Simulation summary

* CuAl2-type FeGe$_2$: r2SCAN net spin moment 0.56 μB per atom
* Ag10AlCd [C2/m], -2.25% biaxial strain in the (010) plane: PBEsol electronic DOS in a window of about ±0.4 eV centered on the Fermi energy 0.275 states/eV per atom, direction-averaged in-plane stress σ$_{ip}$ (positive for tension) -3.618 GPa
* AuBi [P63/mmc]: r²SCAN+SOC ΔH$_f$ 0.03 eV atom⁻¹
* monoclinic Cd$_4$Zn$_2$S$_3$Te$_3$ [#8]: PET-OMat-S (machine-learned potential) cell volume per atom 28.7 A^3/atom
* monoclinic ZrMo$_2$O$_8$ [#12], -1.6% strain applied along the [001] axis: HSE06+D3(BJ) calculated band gap 4.32 eV
* HfZr2S5Te [P1], -2% biaxial strain in the (001) plane: HSE06+D3 (remark: doubtful) electron effective mass 0.51 m0
* tetragonal Li$_2$TlNbO$_4$ [#121]: DD-r²SCANH calculated lowest direct band-gap energy E$_{dir}$ 5.264 eV
* trigonal ordered Sn$_{1.5}$Si$_{2.5}$GeC$_3$ [#156], biaxial ε$_∥$ = +1.6%, (0001) plane: rev-vdW-DF2 calculated band gap 0.00 eV
* SrRhHgGa2 [P4/mmm]: LDA electronic DOS in a window of about ±0.2 eV centered on the Fermi energy 0.523 states/eV per atom
* Cd2PbSe2Te [P3m1], on the lattice of Cd2HgSe2Te: r2SCAN photon energy at which the absorption coefficient reaches 10 μm⁻¹ 2.070 eV, optical reflectivity at a wavelength of 589 nm 29.07 %, real refractive index (589 nm) 3.255, k at 589 nm 0.502, real refractive index (193 nm) 1.451, k at 193 nm 1.688
* TiSnPtSe6 [R3]: LDA (remark: doubtful: the gap is so narrow that the bands may be crossed or inverted) calculated lowest direct band-gap energy E$_{dir}$ 0.349 eV
* tetragonal CsGeO [#139]: PBEsol electronic DOS in a window of about ±0.2 eV centered on the Fermi energy 0.226 states/eV per atom